We ran HSE06 on r2SCAN geometries on an O atom (bonded to 2 In and 1 Ga; 3.64 Å from the defect) at interstitial H (charge -1; as H on metal; nearest metals Zn at 1.6 Å, In at 1.9 Å, In at 2.8 Å, Ga at 3.1 Å and In at 3.4 Å) in amorphous multicomponent oxide with In, Ga and Zn cations in a mole ratio of 3:2:1 (remark: such values missed their lab check; a learned potential made the glass; usually not the lowest form at this charge; includes a lasting rearrangement of the glass) and found that its quadrupole coupling C_Q of ¹⁷O is 5.25 MHz. When an extra Co atom in amorphous SiOₓ with x = 1.5 (charge 0, mean over cells' lowest sites) is calculated with HSE06 on r2SCAN geometries (remark: not checked against measurements; the glass is a bond-switching model), the solution energy (against a free Co atom) is -1.13 eV. When AlH(CH3)2* dissociating into Al(CH3)2* and H* on Al/Ni-terminated NiAl (110) precovered with 2.4 1-dimethylamino-2-propoxide per square nanometre (1.64 nm² cell, dmap: 1-dimethylamino-2-propoxide) is calculated with r2SCAN+rVV10//rev-vdW-DF2 (remark: the same calculation in rev-vdW-DF2 missed its lab check on clean surfaces' barriers; the layer has a lower arrangement that the search missed; any barrier to entering the layer is left out; only an estimate, as no saddle converged; the top lies below the separated reactants or products), the energy of the transition state relative to the gas-phase reactant is -2.12 eV. We ran r2SCAN+rVV10 on the band of the rock of CH3 bonded to Si (the highest in wavenumber of 3 such; 3 modes per cell) at the reacting site before the step O-SiMe3* + ZrCl4 → O-ZrCl3* + SiMe3Cl (earlier: SiMe3(NMe2) binds at O-H and loses NMe2 as HNMe2) on (101) surface of α-cristobalite SiO2 with 4.9 Q³ silanols/nm² (1.6 nm² cell) (remark: such values missed their lab check in r2SCAN+rVV10) and found that its harmonic wavenumber of the band's lowest mode is 852 cm-1, its harmonic wavenumber of the band's highest mode is 875 cm-1, its harmonic wavenumber (as seen by a field normal to the surface) is 875 cm-1 and its harmonic wavenumber (as seen by a field parallel to the surface) is 855 cm-1. When an N vacancy near the interface of SiO2 on Si3N4 (model 2) (4.9 Å into the amorphous Si3N4 from interface 2, at a site bonded to 3 Si) is calculated with TASK (remark: one site in one model; shallow levels aren't counted; its rebonding leaves an atom further out short of a bond), the stable charge with the Fermi level at the VBM of amorphous Si3N4 is 3 e and the stable charge with the Fermi level at the CBM of amorphous Si3N4 is -3 e. We ran DFT-r2SCAN on an O atom (bonded to 2 In, 1 Ga and 1 Zn; 2.99 Å from the defect) at an O vacancy with two H 2.2 and 4.7 Å away (charge +2; as one H on metal and a hydroxyl; the missing O was bonded to 2 In, 1 Ga and 1 Zn; the metals nearest to the vacant site are Zn at 2.0 Å, Ga at 2.1 Å, In at 2.5 Å, In at 2.9 Å and Ga at 3.2 Å) in amorphous multicomponent oxide with In, Ga and Zn cations in a mole ratio of 1:2:1 (remark: not checked against measurements; a learned potential made the glass; without the cell's charged background, about 0.2 eV higher per unit of positive charge; with the core hole its sign may differ) and found that its initial-state O 1s binding-energy shift (relative to its element's mean in the defect-free film) is -0.08 eV and its initial-state O 1s binding-energy shift (relative to the same atom without the defect) is -0.16 eV. We ran CCSD(T) with a fixed core hole on r2SCAN+rVV10 geometries on an O atom (bonded to C; one of 2 alike) of gaseous carbon dioxide (CO2) (isolated molecule) and found that its core-level O 1s binding-energy shift (relative to O bonded to 2 H in gaseous H2O) is 1.45 eV. When tetragonal (P42/nmc) HfO2 co-doped with 3.12 at.% Mg and 6.25 at.% Nb (cation basis) (stress-free, one quasi-random Hf29Nb2MgO64 cell) is calculated with DFT (LDA) (remark: the same calculation in r2SCAN+rVV10 missed its lab check), the energy relative to the polar Pca21 phase is 56.3 meV per formula unit. When Cu impurity in cubic trimolybdenum silicide (Mo3Si) (space group Pm-3n, cubic) (rich limits set by the pure elements or spontaneous vacancies, ignoring other compounds) is calculated with DFT-r2SCAN (remark: not checked against measurements), the equilibrium activation energy of diffusion as an interstitial, from its most stable site (Mo-rich) is 6.11 eV and the equilibrium activation energy of diffusion as an interstitial, from its most stable site (Si-rich) is 4.79 eV. When a free-standing 0.42 nm diameter [110] nanowire of TaC (space group Fm-3m) (4 atoms per repeat, as Ta2C2) is calculated with DFT-r2SCAN (remark: this method missed its lab check on elements' work functions; magnetic here, unlike the bulk, perhaps spuriously; counted from a Fermi level inside its gap), the work function is 4.20 eV. We ran RPBE on r2SCAN+rVV10 geometries on an orthorhombic (Pca2_1) ZrO2(001) ferroelectric capacitor with Mo(110) electrodes at zero bias (8 cation planes thick, bcc Mo strained to fit the film, abrupt single-domain model, polarization counted from cubic fluorite, with 1/2 N added for each outermost cation at its top interface) (remark: not checked against measurements) and found that its difference between the polarities in the two interfaces' mean electron barrier (polarized up minus down) is -0.33 eV and its energy difference between the polarities (polarized up minus down) is 0.09 J/m². When the reaction cyclo[CCCHCHCH]* → CHCHCCCH* on Co/Si-terminated CoSi(100) precovered with 16.2 Si per nm² (1.17 nm² cell) is calculated with r2SCAN+rVV10//rev-vdW-DF2 (remark: the same calculation in rev-vdW-DF2 missed its lab check on clean surfaces' barriers; the surface itself rearranges; the layer rearranges into a lower form than its reference; the barrier may be far too high, as the path may not begin at the reactant's lowest pose; the layer is metastable; the slab's lower magnetic state isn't used), the activation barrier from the adsorbed reactant is 2.57 eV. We ran rev-vdW-DF2 on solid Fe(C6H4N)(C5H5) (C6H4N has SMILES [N-]=C=C1C=CC=C1) (molecular crystal, space group P212121, 4 formula units per primitive cell) (remark: this method missed its lab check on differences between like compounds; probably too high, as the crystal has no thermal expansion or disorder) and found that its sublimation entropy at 298 K and 1 bar is 201 J/(mol K). We ran HSE06 on r2SCAN geometries on a Zn atom (bonded to 5 O at 2.00 to 2.16 Å) in amorphous In-Zn oxide (In:Zn = 1:5) (defect-free, quenched sample 3) (remark: such values missed their lab check; a learned potential made the glass) and found that its quadrupole coupling C_Q of ⁶⁷Zn is 19.2 MHz. When Rh on Mo's site in MoN (space group Pnma) is calculated with PBEsol on r2SCAN geometries (remark: not checked against measurements; the perfect host can distort, which makes this less sure), the solution energy (against bulk Rh and bulk Mo) is 2.38 eV. When a HfN(001)/Pca2_1-Hf0.5Zr0.5O2(001)/HfN(001) capacitor under short-circuit boundary conditions (8 cation planes thick, ordered alloy, rock-salt HfN strained to fit the film, abrupt single-domain model, polarization counted from cubic fluorite, at the interface that the polarization points toward) is calculated with r2SCAN+rVV10 (remark: not checked against measurements; the film became distorted at an interface), the areal density of contacts from the film's Hf to the electrode's N is 3.8 per nm², the shortest length of contacts from the film's Hf to the electrode's N is 2.39 Å, the mean length of contacts from the film's Hf to the electrode's N is 2.42 Å, the areal density of contacts from the film's Zr to the electrode's Hf is 15.1 per nm², the shortest length of contacts from the film's Zr to the electrode's Hf is 3.18 Å and the mean length of contacts from the film's Zr to the electrode's Hf is 3.52 Å.